Calculated properties

## Al_Ga-H complex near the a-Al2O3/a-InGaZnO4 interface, a-InGaZnO4 side of interface 1, d = 6.3 Å
HSE06 results
remark: one site in one model; includes a wider rearrangement of the stack; not checked against measurements
binding energy (positive if bound) relative to a free H atom (Fermi level at the VBM of amorphous InGaZnO4): 5.74 eV
binding energy (positive if bound) relative to a free H atom (Fermi level at mid-gap of amorphous InGaZnO4): 4.43 eV
binding energy (positive if bound) relative to a free H atom (Fermi level at the CBM of amorphous InGaZnO4): 3.12 eV

## (C_O + H) near the a-SiO2/a-InGaZnO4 interface (model 2), a-SiO2 side of interface 1, d = 1.7 Å
HISS results
remark: one site in one model; the passivant doesn't stay bonded at the defect; includes a wider rearrangement of the stack; an unsure charge correction; not checked against measurements
binding energy (positive if bound) relative to a free H atom (Fermi level at the VBM of amorphous InGaZnO4): 6.98 eV

## defect complex of an oxygen vacancy and an added hydrogen atom near the a-Al2O3/a-InGa3Zn2O8 heterointerface, a-Al2O3 side of interface 1, d = 1.2 Å
HSE06 results
remark: one site in one model; not checked against measurements
binding energy (positive if bound) relative to a free H atom (charge 0 before and after): 1.35 eV

## defect complex of an oxygen vacancy and an added hydrogen atom near the a-HfO2/a-In3GaZn2O8 heterointerface, a-In3GaZn2O8 side of interface 1, d = 2.9 Å
r2SCAN results
remark: one site in one model; includes a wider rearrangement of the stack; a lower structure may be missing; the passivant doesn't stay bonded at the defect; its depth differs with its charge; not checked against measurements
binding energy (positive if bound) relative to a free H atom (Fermi level at the VBM of amorphous In3GaZn2O8): 4.12 eV
binding energy (positive if bound) relative to a free H atom (Fermi level at mid-gap of amorphous In3GaZn2O8): 3.53 eV
binding energy (positive if bound) relative to a free H atom (Fermi level at the CBM of amorphous In3GaZn2O8): 2.94 eV

## near-interfacial C DB (three back bonds to Si) with added H in a stack of SiO2 on {0001}-oriented 4H-SiC, d = 0.9 Å into 4H-SiC, interface 2: SiO2/C-face 4H-SiC(000-1)
r2SCAN results
remark: one site in one model; a lower structure may be missing; the same calculation in HSE06 missed its lab check
binding energy (positive if bound) relative to a free H atom (charge 0 before and after): 4.38 eV
binding energy (positive if bound) relative to a free H atom (Fermi level at the VBM of 4H-SiC): 4.38 eV
binding energy (positive if bound) relative to a free H atom (Fermi level at mid-gap of 4H-SiC): 4.38 eV
binding energy (positive if bound) relative to a free H atom (Fermi level at the CBM of 4H-SiC): 3.25 eV

## SiO2 on Si(001), Si dangling bond (backed by three Si, a model of the Pb1 centre) with added H near the interface, 0.7 Å into the Si from interface 2
r2SCAN results
remark: one site in one model; a lower structure may be missing; the same calculation in HSE06 missed its lab check
binding energy (positive if bound) relative to a free H atom (charge 0 before and after): 3.50 eV
binding energy (positive if bound) relative to a free H atom (Fermi level at the VBM of Si): 3.50 eV
binding energy (positive if bound) relative to a free H atom (Fermi level at mid-gap of Si): 3.50 eV
binding energy (positive if bound) relative to a free H atom (Fermi level at the CBM of Si): 3.43 eV